DFT results

amorphous 3:2:1 indium-gallium-zinc oxide, Ga atom (bonded to 5 O; to 4 O without the defect; 3.93 Å from the defect) at an O vacancy holding two H (charge 0; as two H on metals; the missing O was bonded to 3 In and 1 Ga; nearest metals In at 2.1 Å, Ga at 2.2 Å, In at 2.4 Å, In at 2.4 Å and Ga at 3.7 Å) by HSE06 on r2SCAN geometries (remark: such values missed their lab check; a learned potential made the glass) => ⁷¹Ga QCC (C_Q) -8.3 MHz
amorphous oxide of In and Ga in the atomic ratio 1:5, Ga atom (bonded to 5 O at 1.88 to 2.02 Å) (the lower in coupling of 2 such), defect-free, melt-quenched sample 8 by r²SCAN (remark: such values missed their lab check; a learned potential made the glass; the sign means little, as η is near 1) => ⁷¹Ga QCC (C_Q) -7.0 MHz, quadrupolar asymmetry parameter ηQ 0.95
amorphous oxide of Ga and Zn in the atomic ratio 1:5, Ga atom (bonded to 4 O; 2.40 Å from the defect) at interstitial H (charge -1; as a hydroxyl; nearest metals Zn at 2.3 Å, Zn at 2.3 Å, Ga at 2.4 Å, Zn at 2.4 Å and Zn at 2.6 Å) by r²SCAN (remark: such values missed their lab check; a learned potential made the glass; it may ionize in a larger cell; metals trap two of the electrons, and in HSE06 such forms are almost never as stable as charge +1) => ⁷¹Ga QCC (C_Q) 13.3 MHz, quadrupolar asymmetry parameter ηQ 0.64
amorphous 4:1:1 indium-gallium-zinc oxide, Ga atom (bonded to 5 O at 1.91 to 2.09 Å), defect-free, melt-quenched sample 5 by r²SCAN (remark: such values missed their lab check; a learned potential made the glass) => ⁷¹Ga QCC (C_Q) -13.1 MHz, quadrupolar asymmetry parameter ηQ 0.51